Simulation summary

[rev-vdW-DF2] CH3Cl adsorbed on Mo(321) (remark: this method missed its lab check): adsorption energy (negative if bound) = -0.88 eV, formation energy (against CH4(g), HCl(g) and H2(g)) = -0.03 eV
[HSE06-D3//r²SCAN+rVV10] Cr(CO)6 on Si0.5Ge0.5(100)-(2×1):H, one H on every dimer atom, coverage 0.82 × 10¹⁴ cm⁻², molecular state (remark: not checked against measurements; one random arrangement of the alloy): adsorption energy (negative if bound) = -0.54 eV
[ωB97M-V//r²SCAN+rVV10] TiCl4 adsorption on GaAs(110) bearing Ga–OH and As–H terminations, one per top atom, coverage 0.74 × 10¹⁴ cm⁻², molecular state (remark: not checked against measurements; the surface is metastable, as it has a lower form; at best metastable, as a reacted form is lower in r2SCAN+rVV10): adsorption energy (negative if bound) = -1.18 eV
[rev-vdW-DF2] AlCl3 on clean Cu(100), coverage 0.99 × 10¹⁴ cm⁻², molecular state (remark: the same calculation in r2SCAN+rVV10 missed its lab check; counts from the monomer, though the vapour can be largely dimers): adsorption energy (negative if bound) = -1.52 eV
[RPBE-D3//r²SCAN+rVV10] MeOH adsorbed on Si(100)-(2×1), with one Cl on each dimer atom, coverage 0.85 × 10¹⁴ cm⁻², molecular state (remark: not checked against measurements): adsorption energy (negative if bound) = -0.19 eV
[RPBE-D3//r²SCAN+rVV10] BMe3 adsorbed on bare anatase TiO2(101), coverage 0.86 per nm², intact (remark: not checked against measurements): adsorption energy (negative if bound) = -0.62 eV
[rev-vdW-DF2//r²SCAN+rVV10] BCl3 adsorbed on dried amorphous SiO2, with strained, exposed Si and 1.4 free OH per nm², coverage 0.69 per nm², intact (remark: the same calculation in r2SCAN+rVV10 missed its lab check; one small patch, and a learned potential made the glass; the surface is metastable, as it has a lower form; at best metastable, as a reacted form is lower in r2SCAN+rVV10): adsorption energy (negative if bound) = -0.41 eV
[rev-vdW-DF2] Hf(NEt2)4 adsorbed on TiN(111), with a full layer of O in the places of the next N, coverage 0.68 × 10¹⁴ cm⁻², molecular state (remark: not checked against measurements; an idealized termination; a bond of the surface opens): adsorption energy (negative if bound) = -1.78 eV
[RPA@PBEsol//r²SCAN+rVV10] HfCl4 adsorbed on a free monolayer of WS2, coverage 0.72 per nm², intact (remark: not checked against measurements): adsorption energy (negative if bound) = -0.40 eV
[RPBE-D3//r²SCAN+rVV10] Hf(OtBu)4 adsorbed on hydroxylated α-Al2O3(0001), with 15.3 bridging OH per nm², coverage 0.73 per nm², intact (remark: not checked against measurements): adsorption energy (negative if bound) = -1.22 eV
[rev-vdW-DF2] SiHMe3 adsorbed on bare Pt(111), coverage 0.94 × 10¹⁴ cm⁻², molecular state (remark: the same calculation in r2SCAN+rVV10 missed its lab check; at best metastable, as a reacted form is lower in r2SCAN+rVV10): adsorption energy (negative if bound) = -0.51 eV
[RPBE-D3//r²SCAN+rVV10] AsH3 adsorbed on hydroxylated m-HfO2(-111), 2.3 terminal + 2.3 bridging OH nm⁻², coverage 0.76 × 10¹⁴ cm⁻², molecular state (remark: not checked against measurements): adsorption energy (negative if bound) = -0.59 eV
[HSE06-D3//r²SCAN+rVV10] HfCl4 adsorbed on fluorinated MgO(111), with 13.1 bridging F per nm², coverage 1.09 × 10¹⁴ cm⁻², molecular state (remark: not checked against measurements): adsorption energy (negative if bound) = -0.65 eV
[rev-vdW-DF2] CoCp(CO)2 adsorbed on Co/Si-terminated CoSi(100) (remark: this method missed its lab check): adsorption energy (negative if bound) = -2.22 eV, formation energy (against Co(s), CH4(g), H2O(g) and H2(g)) = 7.53 eV
[HSE06-D3//r²SCAN+rVV10] SiHMe3 adsorbed on Ge(100)-(2×1), with one H on each dimer atom, coverage 0.78 × 10¹⁴ cm⁻², molecular state (remark: not checked against measurements): adsorption energy (negative if bound) = -0.45 eV
[RPBE-D3//r²SCAN+rVV10] SiMe3(NHSiMe3) adsorbed on 4H-SiC(0001), with one OH on each top Si atom, coverage 0.56 × 10¹⁴ cm⁻², molecular state (remark: not checked against measurements; an idealized termination): adsorption energy (negative if bound) = -0.59 eV
[r²SCAN+rVV10] SiMe3(NHSiMe3) adsorbed on hydroxylated monoclinic ZrO2(-111), with 4.5 bridging OH per nm², coverage 0.75 × 10¹⁴ cm⁻², molecular state (remark: not checked against measurements; a bond of the surface opens): adsorption energy (negative if bound) = -1.14 eV
[ωB97M-V//r²SCAN+rVV10] HfCl4 adsorbed on bare wurtzite ZnO(10-10), coverage 0.75 per nm², intact (remark: not checked against measurements): adsorption energy (negative if bound) = -4.22 eV
[RPBE//rev-vdW-DF2] SiBrCl3 adsorbed on Si-terminated ZrSi2(021) (axes c < a < b) (remark: the same calculation in rev-vdW-DF2 missed its lab check): adsorption energy (negative if bound) = 0.25 eV, formation energy (against HCl(g), SiH4(g), HBr(g) and H2(g)) = -2.46 eV
[HSE06-D3//r²SCAN+rVV10] Ru(EtCp)2 adsorbed on a free monolayer of MoS2, with one top S in 16 missing, coverage 0.72 × 10¹⁴ cm⁻², molecular state (remark: not checked against measurements; the gap nearly closes, so it's sensitive to the cell and method): adsorption energy (negative if bound) = -1.14 eV
[RPBE] AsH3 on clean Rh(111), coverage 1.01 × 10¹⁴ cm⁻², molecular state (remark: the same calculation in r2SCAN+rVV10 missed its lab check; at best metastable, as a reacted form is lower in r2SCAN+rVV10): adsorption energy (negative if bound) = -0.74 eV
[RPBE//rev-vdW-DF2] SiHCl3 on the Si-terminated tetragonal MoSi2(112) surface at an initial F coverage of 16.9 atoms/nm², lateral cell area: 1.24 nm² (remark: the same calculation in rev-vdW-DF2 missed its lab check on clean surfaces; the surface itself rearranges; may include a further rebuilding of the surface): adsorption energy (negative if bound) = 0.20 eV, change in adsorption energy from the clean surface (positive if weaker) = -0.03 eV
[rev-vdW-DF2] NH3 adsorbate on NiSi2(111), Si-terminated (remark: this method missed its lab check): adsorption energy (negative if bound) = -0.78 eV
[optB88-vdW//rev-vdW-DF2] SiF2I2 adsorbed on Si-terminated C49-TiSi2(021) (axes a < c < b) (remark: the same calculation in rev-vdW-DF2 missed its lab check): adsorption energy (negative if bound) = -0.55 eV, formation energy (against HF(g), SiH4(g), HI(g) and H2(g)) = -4.45 eV